{"formula": "*MoO(HCl)NCl2 → *MoONCl2 + *HCl on β-Mo2N(001) (Mo/N-terminated)", "xc": "rev-vdW-DF2", "remark": "this method missed its lab check; the surface itself rearranges; only an estimate, as no saddle converged", "activation energy from the adsorbed reactant [eV]": 2.87}
{"formula": "the reaction CH3CH2CH2C* → CH3CH2CHC* + H* on Ir(111)", "xc": "RPBE//rev-vdW-DF2", "activation energy from the adsorbed reactant [eV]": 0.98}
{"formula": "decomposition of surface-bound CH3C(C)CC(CH)CH2 to surface-bound CH2C(C)CC(CH)CH2 and hydrogen adatom on Ru(10-15)", "xc": "optB88-vdW//rev-vdW-DF2", "remark": "the same calculation in rev-vdW-DF2 missed its lab check", "activation energy from the adsorbed reactant [eV]": 0.41}
{"formula": "dissociation of adsorbed Si2H6 into 2 adsorbed SiH3 on Mo(110) at an O precoverage of 8.0 nm⁻²", "case": "in-plane cell area 1.12 nm²", "xc": "optB88-vdW//rev-vdW-DF2", "remark": "the same calculation in rev-vdW-DF2 missed its lab check on clean surfaces' barriers; the layer rearranges into a higher form than its reference, and a lower one may exist; an adsorbate has partly split; an adsorbed state may be short-lived; it may split as it lands", "activation energy from the adsorbed reactant [eV]": 0.44}